DFT results

According to crystal optics for second-harmonic generation (r2SCAN+rVV10's bands, shifted to HSE06's gap), defect chalcopyrite mercury thiogallate (I-4, #82) (wavelength: 2090) has a birefringence at 2090 nm of 0.057 and a shortest phase-matched harmonic of 773 nm. Experiment gives it a size of the birefringence of 0.06 (defect chalcopyrite, approximate).
At the crystal optics for second-harmonic generation (r2SCAN's bands, shifted to HSE06's gap) level, NaAlS2 (Pna21) (wavelength: 2090) shows a birefringence at 2090 nm of 0.008.